Compound & Space group & System & Theory & Remark & Result \\
\hline
GaAl$_{2}$BN$_{4}$ & I$\bar{4}$ & - & TM & - & hole eff. mass (directional harmonic avg.) 0.623 m_0 \\
CaHgZn$_{2}$Te$_{4}$ & I$\bar{4}$ & - & DFT-HSE06 & - & formation energy -0.73 eV atom⁻¹ \\
CdSiN$_{2}$ & I$\bar{4}$2d & biaxially strained by +2.4% in the (001) plane, cell otherwise fixed & optB88-vdW & - & computed minimum direct energy gap 2.063 eV \\
Rb$_{6}$OTe$_{2}$ & Fm$\bar{3}$m & - & r2SCAN+D3(BJ)-ATM & - & static dielectric constant 8.2 \\
YScGa$_{2}$N$_{4}$ & C2/m & - & DFT-r2SCAN & - & average electron effective mass 0.50 m_0 \\
In4SbPBi2 & I-4 & +2% biaxial strain in the (001) plane & MACE-MPA-0 (machine-learned potential) & without LO-TO splitting & ω$_{max}$(Γ) 263 cm-1 \\
LaSc$_{2}$NO$_{2}$ & P$\bar{3}$m1 & - & DFT-PBEsol & - & density of states N(E) averaged over approximately E$_{F}$ ± 0.2 eV 0.227 states/eV per atom; G$_{H}$ 126.8 GPa; aggregate Young's modulus Y (VRH) 307.1 GPa; second-order elastic constant C$_{11}$ 348.1 GPa; second-order elastic constant C$_{12}$ 78.31 GPa; second-order elastic constant C$_{13}$ 105.2 GPa \\
Nb$_{3}$VO$_{10}$ & Pm & - & r2SCAN+D3(BJ) & - & formation energy -2.75 eV atom⁻¹ \\
In$_{2}$SnS & R$\bar{3}$m & - & RPA@r2SCAN & - & formation energy -0.22 eV atom⁻¹ \\
Li6SbAs & P4/nmm & 2 + 2 superlattice & DFT-r2SCAN & - & cell volume per atom 15.8 A^3/atom \\
Zn$_{2}$Cu$_{3}$Ge & R$\bar{3}$m & lattice fixed to that of Mg$_{2}$Cu$_{3}$Ge & DFT-r2SCAN & - & mean NN distance 2.599 angstrom; Zn-site bond length averaged over the 16 nearest neighbours 2.952 angstrom \\
MgAl$_{2}$GeN$_{4}$ & I$\bar{4}$2m & - & PET-OMat-S (machine-learned potential) & without LO-TO splitting & ω$_{max}$(Γ) 697 cm-1 \\